Calculated properties

Compound; Symmetry; System; Functional; K0 [GPa]
Ga-Al-Bi compound GaAlBi2; P3m1; fixed GaAlSb2 cell; MACE-MPA-0 (machine-learned potential); 75